- Pb3ZnSTeSe2 (Amm2, No. 38): DFT (LDA) (remark: doubtful: it relaxed to a cell whose proportions differ from the given one's by over 8%) energy of mixing ΔE<sub>mix</sub> (reference states: Pb<sub>3</sub>ZnSTe<sub>3</sub> and Pb<sub>3</sub>ZnSSe<sub>3</sub>, both in space group Amm2) 28.88 meV/atom